Calculated properties

Q: What does HSE06 on r2SCAN+rVV10 geometries give for hexagonal GaN (layered, sheets fixed flat) with an average Sc cation-site occupancy of 41.7% and the dopants limited to every second layer perpendicular to c (stress-free, Ga28Sc20N48 cell) (remark: not checked against measurements)?
A: The relative energy with respect to the wurtzite phase is 160.3 meV per formula unit.

Task: estimate the r2SCAN+rVV10 result for layered hexagonal phase of GaN with an yttrium cation fraction of 16.7%, constrained to stay flat (stress-free, one quasi-random Ga40Y8N48 cell) (remark: not checked against measurements).
Answer: relative energy with respect to the wurtzite phase 358.5 meV per formula unit

Q: What does PBEsol give for zinc blende AlN with Sc on 41.7% of the cation sites (stress-free, one quasi-random Al28Sc20N48 cell) (remark: not checked against measurements)?
A: The relative energy with respect to the wurtzite phase is 147.2 meV per formula unit.

Q: What does PBEsol give for rs-Zn₀.₆₇Mg₀.₃₃O with 2.08% Sn and 2.08% charge-compensating vacancies on the cation sites (stress-free, one quasi-random Zn30Mg16SnO48 cell) (remark: the same calculation in r2SCAN+rVV10 missed its lab check)?
A: The relative energy with respect to the wurtzite phase is 33.1 meV per formula unit.